At the HSE06 level, Ba<sub>2</sub>Zn<sub>2</sub>SiAl in #187 (at the lattice parameters of Ba<sub>2</sub>Zn<sub>2</sub>SiSn) shows a computed E<sub>gap</sub> of 0.00 eV.

According to HSE06, LiNbO3-type ZnGeO3 in R3c (+3.6% shear strain between [1-100] and [11-20]) has a computed E<sub>gap</sub> of 3.63 eV.

According to r2SCAN, BaSrAl2Ga2O8 in P-3 (+1% biaxial strain in the (0001) plane) has a low-frequency dielectric constant of 16.1.

At the r2SCAN level, Ca<sub>2</sub>N<sub>2</sub>F in #15 ((001) in-plane biaxial strain of -2%) shows a minimum optical phonon frequency ω<sub>min</sub> at the Γ point (imaginary modes negative) of 143.1 cm^-1.

According to rVV10, Ga<sub>2</sub>Y<sub>4</sub>N in #139 (remark: doubtful: it includes the strain energy of another functional's geometry) has a heat of formation of -0.82 eV per atom.

According to PBEsol, Ga<sub>2</sub>InN<sub>2</sub>As in #156 ((10-10) in-plane biaxial strain of +3.6%) has a volume per atom of 16.8 Å³/atom.

At the PBEsol level, barium thioaluminate in #97 shows a low-frequency dielectric constant of 8.8.

At the EAM (force field) level, Ag<sub>3</sub>Pt in #221 (-1% strain applied along the [001] axis) shows a strain-induced change in total energy of 0.363 meV per atom and a uniaxial stress (+ tensile, − compressive) of -0.730 GPa.